Calculated properties

| Crystal | Space group | Case | Functional | Remark | Substitutional energy [eV] |
|---|---|---|---|---|---|
| AlNi2Ti2Sb | R3m | Y_Ti defect (site 1 of 2), 1 in every 8 substituted | LDA | doubtful: it includes the strain energy of another functional's geometry | 0.67 |
| As4P | Cm | Ge_As defect (site 3 of 8), 1 in every 24 substituted | LDA | - | 0.03 |
| SnMg2SiO6 | R3 | B_Si defect, 1 in every 4 substituted | PBEsol | doubtful: it includes the strain energy of another functional's geometry | 4.40 |
| Nb2TaZrN4 | P3m1 | Ti_Ta defect, 1 in every 4 substituted | PET-OMat-S (machine-learned potential) | - | -1.09 |